Crystal; System; Method; Remark; Result
Si(100)-(2×1):Cl with one Cl per dimer atom; reaction Mo(CO)6 → Mo(CO)5* + CO, supercell area 1.18 nm², p_gas = 10 Pa; transition-state theory on optB88-vdW//r2SCAN+rVV10; not checked against measurements; "−kB d ln k_des/d(1/T) of the gaseous product at 250 °C 0.10 eV; common logarithm of k_des in s⁻¹ for the volatile product at 250 °C 12.4"
β-Si3N4(0001) with 6.0 OH and 6.0 NH per nm²; reaction O-H* + SiMe3(NMe2) → O-SiMe3* + HNMe2 (SiMe3(NMe2) = (dimethylamino)trimethylsilane), 1.50 nm² cell, gas at 10 Pa; transition-state theory on ωB97M-V//r2SCAN+rVV10; "not checked against measurements; the slab has a lower form"; "−kB d ln k_des/d(1/T) of the gaseous product at 250 °C 0.41 eV; common logarithm of k_des in s⁻¹ for the volatile product at 250 °C 12.4"
amorphous SiO2 with 4.1 OH per 100 Å² of surface; "reaction [C2H2N3]* + Mo(CO)6 → [C2H2N3]Mo(CO)5* + CO at a full inhibitor layer of 1,2,4-triazole (bound by triazole + OH* → C2H2N3* + H2O; 3.4 per nm²), less one molecule per cell,, supercell area 1.45 nm², p_gas = 10 Pa"; transition-state theory on ωB97M-V//r2SCAN+rVV10; "not checked against measurements; one patch of a glass that a learned potential made; the slab has a lower form; with estimated vibrations"; "−kB d ln k_des/d(1/T) of the gaseous product at 250 °C 0.25 eV; common logarithm of k_des in s⁻¹ for the volatile product at 250 °C 11.1"
amorphous Al2O3 with 7.2 OH per 100 Å² of surface; "reaction C4H4N* + H2 → pyrrole + H* at a full inhibitor layer of pyrrole (bound by pyrrole + OH* → C4H4N* + H2O; 2.7 per nm²), supercell area 1.11 nm², p_gas = 10 Pa"; transition-state theory on rev-vdW-DF2//r2SCAN+rVV10; "r2SCAN+rVV10 missed its lab check on layers' densities and losses; one patch of a glass that a learned potential made; the slab has a lower form"; "−kB d ln k_des/d(1/T) of the gaseous product at 250 °C 0.52 eV; common logarithm of k_des in s⁻¹ for the volatile product at 250 °C 11.1"
amorphous TiO2 with 4.1 OH per nm²; "reaction O-H* + Ru(EtCp)2 → O-Ru(EtCp)* + EtCpH (Ru(EtCp)2 = bis(ethylcyclopentadienyl)ruthenium) at a full inhibitor layer of bis(dimethylamino)dimethylsilane (bound by SiMe2(NMe2)2 + H* → SiC4H12N* + C2H7N; 2.0 per nm²), less one molecule per cell,, 1.46 nm² cell, gas at 10 Pa"; transition-state theory on optB88-vdW//r2SCAN+rVV10; "not checked against measurements; one patch of a glass that a learned potential made; with estimated vibrations"; "−kB d ln k_des/d(1/T) of the gaseous product at 250 °C 1.53 eV; common logarithm of k_des in s⁻¹ for the volatile product at 250 °C 3.5"
amorphous HfO2 with 6.7 OH per nm²; reaction O-H* + Hf(NMe2)4 → O-Hf(NMe2)3* + HNMe2 (Hf(NMe2)4 = tetrakis(dimethylamido)hafnium), 1.19 nm² cell, gas at 10 Pa; transition-state theory on r2SCAN+rVV10; "not checked against measurements; one patch of a glass that a learned potential made; with estimated vibrations"; "−kB d ln k_des/d(1/T) of the gaseous product at 250 °C 0.87 eV; log10 of the attempt frequency for desorption of the volatile product in s⁻¹ at 250 °C 19.2; common logarithm of k_des in s⁻¹ for the volatile product at 250 °C 10.8"
amorphous Ta2O5 with 4.7 OH per 100 Å² of surface; "reaction C4H10O3P* + H2O → BuPO3H2 + OH* at a full inhibitor layer of butylphosphonic acid (bound by BuPO3H2 + OH* → PC4H10O3* + H2O; 4.7 per nm²), supercell area 1.27 nm², p_gas = 10 Pa"; transition-state theory on HSE06-D3(BJ)//r2SCAN+rVV10; "r2SCAN+rVV10 missed its lab check on layers' densities and losses; one patch of a glass that a learned potential made; the reference surface relaxed to a lower form; the slab has a lower form"; "−kB d ln k_des/d(1/T) of the gaseous product at 250 °C 1.87 eV; common logarithm of k_des in s⁻¹ for the volatile product at 250 °C 4.1"